First-principles data

Q: What does LAK on r²SCAN geometries give for a Zn atom (neighbours O at 1.98, 1.98, 2.00 and 2.27 Å; nearest metal Ga at 2.83 Å; 2.04 Å from the defect) at an O vacancy (charge +1; the missing O was bonded to 1 In and 2 Zn; nearest metals Zn at 2.0 Å, Zn at 2.3 Å, In at 2.3 Å, Ga at 3.3 Å and Ga at 3.5 Å) in a-In–Ga–Zn–O with cation ratio In:Ga:Zn = 1:1:2 (remark: a learned potential made the glass; it may ionize in a larger cell; this form is never the stable one in HSE06)?
A: The integrated s spin density within the atom's PAW sphere is 0.013 electrons, the on-site p spin magnetisation within the PAW radius is 0.004 electrons and the net spin of d character in the atom's projector augmented-wave sphere is 0.003 electrons.

Task: estimate the LAK on r²SCAN geometries result for an In atom (neighbours O at 2.06, 2.13, 2.18, 2.19, 2.26 and 2.46 Å; nearest metal Zn at 2.97 Å; 5.59 Å from the defect) at an O vacancy (charge +1; the missing O was bonded to 2 In and 1 Ga; nearest metals In at 1.9 Å, In at 2.0 Å, Ga at 2.1 Å, Ga at 2.9 Å and In at 3.5 Å) in underdense amorphous InGaZnO4 of density 5.24 g/cm³ (remark: a learned potential made the glass; this form is never the stable one in HSE06).
Answer: integrated s spin density within the atom's PAW sphere 0.003 electrons, on-site p spin magnetisation within the PAW radius 0.002 electrons and net spin of d character in the atom's projector augmented-wave sphere 0.001 electrons

Task: estimate the LAK on r²SCAN geometries result for a Ga atom (neighbours O at 1.86, 1.89, 1.90 and 1.95 Å; nearest metal Ga at 2.90 Å; 2.39 Å from the defect) at an O vacancy holding one H (charge 0; as H on metal; the missing O was bonded to 1 In and 3 Ga; nearest metals Ga at 1.8 Å, Ga at 2.0 Å, Ga at 2.4 Å, In at 2.5 Å and Ga at 3.3 Å) in a-In–Ga–Zn–O with cation ratio In:Ga:Zn = 1:4:1 (remark: a learned potential made the glass; this form is never the stable one in HSE06).
Answer: integrated s spin density within the atom's PAW sphere 0.016 electrons, on-site p spin magnetisation within the PAW radius 0.025 electrons and net spin of d character in the atom's projector augmented-wave sphere 0.015 electrons

Task: estimate the r2SCAN result for a Ga atom (neighbours O at 1.82, 1.86, 1.94 and 2.20 Å; nearest metal Zn at 2.92 Å; 1.7 Å from the defect) at an O vacancy (charge +1; the missing O was bonded to 1 In and 2 Ga; nearest metals Ga at 1.7 Å, Ga at 1.9 Å, In at 2.6 Å, Ga at 3.1 Å and Zn at 3.4 Å) in a-In–Ga–Zn–O with cation ratio In:Ga:Zn = 2:1:2 (remark: a learned potential made the glass; this form is never the stable one in HSE06).
Answer: integrated s spin density within the atom's PAW sphere 0.044 electrons, on-site p spin magnetisation within the PAW radius 0.061 electrons and net spin of d character in the atom's projector augmented-wave sphere 0.010 electrons

Q: What does LAK on r²SCAN geometries give for an O atom (neighbours Ga at 1.84 Å (which has 3 O), Zn at 2.07 Å (5 O), In at 2.21 Å (5 O), In at 2.56 Å (5 O); 2.49 Å from the defect) at an O vacancy holding one H (charge 0; as H on metal; the missing O was bonded to 3 In and 1 Ga; nearest metals In at 2.2 Å, Ga at 2.5 Å, In at 2.7 Å, In at 2.9 Å and Zn at 3.4 Å) in a-In–Ga–Zn–O with cation ratio In:Ga:Zn = 5:1:6 (remark: a learned potential made the glass; it may ionize in a larger cell; this form is never the stable one in HSE06)?
A: The integrated s spin density within the atom's PAW sphere is 0.005 electrons and the on-site p spin magnetisation within the PAW radius is 0.057 electrons.

Q: What does HSE06 on r²SCAN geometries give for an O atom (neighbours Zn at 1.99 Å (which has 4 O), Zn at 2.06 Å (5 O), In at 2.12 Å (5 O), In at 2.18 Å (4 O); 3.13 Å from the defect) at an O vacancy (charge +1; the missing O was bonded to 1 In and 3 Zn; nearest metals In at 1.9 Å, Zn at 2.2 Å, Zn at 2.5 Å, Zn at 2.5 Å and In at 3.3 Å) in amorphous indium-zinc oxide (1:3 In:Zn) (remark: a learned potential made the glass; it may ionize in a larger cell; this form is never the stable one in HSE06)?
A: The integrated s spin density within the atom's PAW sphere is 0.010 electrons and the on-site p spin magnetisation within the PAW radius is 0.045 electrons.

Task: estimate the HSE06 on r²SCAN geometries result for an O atom (neighbours Ga at 1.83 Å (which has 3 O), Ga at 1.89 Å (4 O), Zn at 2.13 Å (4 O); 3.15 Å from the defect) at an O vacancy holding one H (charge 0; as H on metal; the missing O was bonded to 3 Ga; nearest metals Ga at 1.7 Å, Ga at 1.9 Å, Ga at 2.2 Å, Zn at 3.1 Å and Ga at 3.1 Å) in amorphous gallium-zinc oxide (2:1 Ga:Zn) (remark: a learned potential made the glass; this form is never the stable one in HSE06).
Answer: integrated s spin density within the atom's PAW sphere 0.005 electrons and on-site p spin magnetisation within the PAW radius 0.041 electrons

Task: estimate the r2SCAN result for a Zn atom (neighbours O at 1.99, 2.04, 2.09, 2.11 and 2.15 Å; nearest metal Zn at 3.01 Å; 3.95 Å from the defect) at interstitial H (charge 0; as H on metal; nearest metals Zn at 1.8 Å, Zn at 1.8 Å, Zn at 2.6 Å, Zn at 2.7 Å and Zn at 3.1 Å) in amorphous Ga-Zn oxide (Ga:Zn = 1:5) (remark: a learned potential made the glass; the structure isn't a minimum in HSE06; this form is never the stable one in HSE06).
Answer: integrated s spin density within the atom's PAW sphere -0.002 electrons, on-site p spin magnetisation within the PAW radius -0.001 electrons and net spin of d character in the atom's projector augmented-wave sphere 0.013 electrons

Task: estimate the LAK on r²SCAN geometries result for a Ga atom (neighbours O at 1.85, 1.85, 1.88 and 1.90 Å; nearest metal Ga at 2.95 Å; 4.99 Å from the defect) at an O vacancy (charge +1; the missing O was bonded to 3 Ga; nearest metals Ga at 1.7 Å, Ga at 2.1 Å, Ga at 2.4 Å, Ga at 3.2 Å and Ga at 3.4 Å) in amorphous Ga2O3 (a-Ga2O3) (remark: a learned potential made the glass; this form is never the stable one in HSE06).
Answer: integrated s spin density within the atom's PAW sphere 0.005 electrons, on-site p spin magnetisation within the PAW radius 0.003 electrons and net spin of d character in the atom's projector augmented-wave sphere 0.001 electrons

Task: estimate the r2SCAN result for a Ga atom (neighbours O at 1.87, 1.88, 1.89 and 1.89 Å; nearest metal Ga at 2.92 Å; 1.98 Å from the defect) at an O vacancy (charge +1; the missing O was bonded to 2 Ga and 1 Zn; nearest metals Ga at 1.9 Å, Ga at 2.0 Å, Zn at 2.5 Å, Ga at 3.0 Å and Ga at 3.2 Å) in amorphous Ga-Zn oxide (Ga:Zn = 5:1) (remark: a learned potential made the glass; this form is never the stable one in HSE06).
Answer: integrated s spin density within the atom's PAW sphere 0.021 electrons, on-site p spin magnetisation within the PAW radius 0.025 electrons and net spin of d character in the atom's projector augmented-wave sphere 0.010 electrons

Q: What does LAK on r²SCAN geometries give for an O atom (neighbours Ga at 1.79 Å (which has 3 O), Zn at 1.94 Å (5 O), Zn at 1.97 Å (4 O); 2.89 Å from the defect) at an O vacancy (charge +1; the missing O was bonded to 3 Ga; nearest metals Ga at 1.6 Å, Ga at 1.9 Å, Ga at 2.7 Å, Zn at 3.2 Å and Zn at 3.2 Å) in amorphous gallium-zinc oxide (1:1 Ga:Zn) (remark: a learned potential made the glass; this form is never the stable one in HSE06)?
A: The integrated s spin density within the atom's PAW sphere is 0.003 electrons and the on-site p spin magnetisation within the PAW radius is 0.086 electrons.

Task: estimate the LAK on r²SCAN geometries result for a Ga atom (neighbours O at 1.83, 1.87 and 1.88 Å; nearest metal Ga at 2.90 Å; 4.12 Å from the defect) with the most spin in its sphere at an O vacancy holding one H (charge 0; as H on metal; the missing O was bonded to 1 Ga and 3 Zn; nearest metals Ga at 1.8 Å, Zn at 1.9 Å, Zn at 2.2 Å, Zn at 2.7 Å and Zn at 3.3 Å) in a-In–Ga–Zn–O with cation ratio In:Ga:Zn = 1:3:6 (remark: a learned potential made the glass; this form is never the stable one in HSE06).
Answer: integrated s spin density within the atom's PAW sphere 0.132 electrons, on-site p spin magnetisation within the PAW radius 0.123 electrons and net spin of d character in the atom's projector augmented-wave sphere 0.006 electrons

Q: What does r2SCAN give for an O atom (neighbours Ga at 1.82 Å (which has 3 O), Ga at 1.86 Å (4 O), Zn at 1.90 Å (4 O); 3.04 Å from the defect) at an O vacancy (charge +1; the missing O was bonded to 2 Ga and 1 Zn; nearest metals Ga at 1.9 Å, Ga at 1.9 Å, Zn at 2.8 Å, Ga at 3.2 Å and Ga at 3.3 Å) in amorphous In-Ga-Zn oxide (In:Ga:Zn = 1:3:2) (remark: a learned potential made the glass; this form is never the stable one in HSE06)?
A: The integrated s spin density within the atom's PAW sphere is 0.003 electrons and the on-site p spin magnetisation within the PAW radius is 0.060 electrons.

Task: estimate the r2SCAN result for an In atom (neighbours O at 2.05, 2.10, 2.16 and 2.27 Å; nearest metal In at 3.13 Å; 2.23 Å from the defect) with the most spin in its sphere at an O vacancy (charge +1; the missing O was bonded to 4 In; nearest metals In at 1.9 Å, In at 2.2 Å, In at 2.3 Å, In at 2.6 Å and In at 3.6 Å) in amorphous In2O3 (a-In2O3) (remark: a learned potential made the glass; it may ionize in a larger cell; this form is never the stable one in HSE06).
Answer: integrated s spin density within the atom's PAW sphere 0.068 electrons, on-site p spin magnetisation within the PAW radius 0.068 electrons and net spin of d character in the atom's projector augmented-wave sphere 0.004 electrons

Task: estimate the LAK on r²SCAN geometries result for an O atom (neighbours Zn at 1.91 Å (which has 4 O), Zn at 1.93 Å (4 O), In at 2.03 Å (4 O); 2.35 Å from the defect) at interstitial H (charge 0; as H on metal; nearest metals Zn at 1.8 Å, Zn at 1.8 Å, In at 3.0 Å, In at 3.1 Å and Zn at 3.2 Å) in amorphous indium-zinc oxide (1:2 In:Zn) (remark: a learned potential made the glass; the structure isn't a minimum in HSE06; this form is never the stable one in HSE06).
Answer: integrated s spin density within the atom's PAW sphere 0.006 electrons and on-site p spin magnetisation within the PAW radius 0.103 electrons

Q: What does HSE06 on r²SCAN geometries give for a Ga atom (neighbours O at 1.89, 1.95, 1.98, 2.03 and 2.05 Å; nearest metal Ga at 3.02 Å; 1.79 Å from the defect) at an O vacancy (charge +1; the missing O was bonded to 1 In and 3 Ga; nearest metals Ga at 1.8 Å, Ga at 1.8 Å, Ga at 2.3 Å, In at 2.8 Å and Ga at 3.1 Å) in amorphous indium-gallium oxide (1:2 In:Ga) (remark: a learned potential made the glass; this form is never the stable one in HSE06)?
A: The integrated s spin density within the atom's PAW sphere is 0.019 electrons, the on-site p spin magnetisation within the PAW radius is 0.022 electrons and the net spin of d character in the atom's projector augmented-wave sphere is 0.010 electrons.

Q: What does HSE06 on r²SCAN geometries give for a Zn atom (neighbours O at 1.91, 1.92 and 1.95 Å; nearest metal Zn at 2.69 Å; 2.02 Å from the defect) at an O vacancy (charge +1; the missing O was bonded to 1 In and 4 Zn; nearest metals Zn at 2.0 Å, Zn at 2.0 Å, Zn at 2.0 Å, In at 2.5 Å and Zn at 2.7 Å) in amorphous indium-zinc oxide (1:5 In:Zn) (remark: a learned potential made the glass; it may ionize in a larger cell; this form is never the stable one in HSE06)?
A: The integrated s spin density within the atom's PAW sphere is 0.028 electrons, the on-site p spin magnetisation within the PAW radius is 0.037 electrons and the net spin of d character in the atom's projector augmented-wave sphere is 0.008 electrons.

Task: estimate the HSE06 on r²SCAN geometries result for an In atom (neighbours O at 2.14, 2.16, 2.19 and 2.20 Å; H at 1.95 Å; nearest metal Zn at 2.86 Å; 1.84 Å from the defect) with the most spin in its sphere at an O vacancy holding one H (charge 0; as H on metal; the missing O was bonded to 3 In and 1 Zn; nearest metals In at 1.8 Å, Zn at 2.1 Å, In at 2.2 Å, In at 2.4 Å and Ga at 3.3 Å) in a-In–Ga–Zn–O with cation ratio In:Ga:Zn = 2:1:1 (remark: a learned potential made the glass; it may ionize in a larger cell; this form is never the stable one in HSE06).
Answer: integrated s spin density within the atom's PAW sphere 0.061 electrons, on-site p spin magnetisation within the PAW radius 0.061 electrons and net spin of d character in the atom's projector augmented-wave sphere 0.016 electrons

Q: What does HSE06 on r²SCAN geometries give for an O atom (neighbours Ga at 1.80 Å (which has 4 O), Ga at 1.98 Å (5 O), In at 2.16 Å (4 O); 3.56 Å from the defect) at an O vacancy (charge +1; the missing O was bonded to 1 In, 1 Ga and 1 Zn; nearest metals Ga at 1.7 Å, Zn at 2.0 Å, In at 2.1 Å, In at 3.2 Å and Zn at 3.5 Å) in a-In–Ga–Zn–O with cation ratio In:Ga:Zn = 2:3:1 (remark: a learned potential made the glass; this form is never the stable one in HSE06)?
A: The integrated s spin density within the atom's PAW sphere is 0.004 electrons and the on-site p spin magnetisation within the PAW radius is 0.046 electrons.

Task: estimate the r2SCAN result for an In atom (neighbours O at 2.04, 2.06, 2.10, 2.18 and 2.30 Å; nearest metal Ga at 3.25 Å; 5.19 Å from the defect) at an O vacancy (charge +1; the missing O was bonded to 1 In and 2 Ga; nearest metals Ga at 1.5 Å, Ga at 2.0 Å, In at 2.5 Å, Ga at 3.3 Å and Ga at 3.6 Å) in amorphous indium-gallium oxide (1:5 In:Ga) (remark: a learned potential made the glass; this form is never the stable one in HSE06).
Answer: integrated s spin density within the atom's PAW sphere 0.005 electrons, on-site p spin magnetisation within the PAW radius 0.002 electrons and net spin of d character in the atom's projector augmented-wave sphere 0.000 electrons

Q: What does r2SCAN give for a Zn atom (neighbours O at 1.89, 1.90 and 2.12 Å; nearest metal In at 2.88 Å; 1.79 Å from the defect) at an O vacancy (charge +1; the missing O was bonded to 1 In and 2 Zn; nearest metals Zn at 1.8 Å, In at 2.0 Å, Zn at 2.3 Å, In at 3.1 Å and In at 3.6 Å) in amorphous In-Zn oxide (In:Zn = 5:1) (remark: a learned potential made the glass; it may ionize in a larger cell; this form is never the stable one in HSE06)?
A: The integrated s spin density within the atom's PAW sphere is 0.048 electrons, the on-site p spin magnetisation within the PAW radius is 0.053 electrons and the net spin of d character in the atom's projector augmented-wave sphere is 0.007 electrons.

Q: What does r2SCAN give for an In atom (neighbours O at 2.06, 2.06, 2.07, 2.08 and 2.58 Å; nearest metal Zn at 3.00 Å; 3.68 Å from the defect) at an O vacancy holding two H (charge +1; as two H on metals; the missing O was bonded to 1 In and 3 Zn; nearest metals Zn at 1.8 Å, Zn at 1.9 Å, Zn at 2.1 Å, In at 2.6 Å and Ga at 3.2 Å) in a-In–Ga–Zn–O with cation ratio In:Ga:Zn = 1:1:4 (remark: a learned potential made the glass; this form is never the stable one in HSE06)?
A: The integrated s spin density within the atom's PAW sphere is -0.001 electrons, the on-site p spin magnetisation within the PAW radius is 0.000 electrons and the net spin of d character in the atom's projector augmented-wave sphere is 0.001 electrons.

Q: What does r2SCAN give for a Zn atom (neighbours O at 1.84, 1.91 and 1.99 Å; nearest metal Ga at 2.73 Å; 2.0 Å from the defect) at an O vacancy (charge +1; the missing O was bonded to 1 In, 1 Ga and 1 Zn; nearest metals In at 1.9 Å, Zn at 2.0 Å, Ga at 2.6 Å, Ga at 3.7 Å and Ga at 3.9 Å) in a-In–Ga–Zn–O with cation ratio In:Ga:Zn = 1:2:1 (remark: a learned potential made the glass; this form is never the stable one in HSE06)?
A: The integrated s spin density within the atom's PAW sphere is -0.004 electrons, the on-site p spin magnetisation within the PAW radius is 0.008 electrons and the net spin of d character in the atom's projector augmented-wave sphere is 0.029 electrons.

Task: estimate the r2SCAN result for an In atom (neighbours O at 2.12, 2.15, 2.21, 2.27, 2.29 and 2.38 Å; nearest metal In at 3.39 Å; 5.1 Å from the defect) at an O vacancy (charge +1; the missing O was bonded to 2 Ga and 1 Zn; nearest metals Ga at 1.8 Å, Ga at 1.9 Å, Zn at 2.1 Å, Ga at 3.2 Å and In at 3.5 Å) in a-In–Ga–Zn–O with cation ratio In:Ga:Zn = 10:1:1 (remark: a learned potential made the glass; it may ionize in a larger cell; this form is never the stable one in HSE06).
Answer: integrated s spin density within the atom's PAW sphere 0.004 electrons, on-site p spin magnetisation within the PAW radius 0.001 electrons and net spin of d character in the atom's projector augmented-wave sphere 0.000 electrons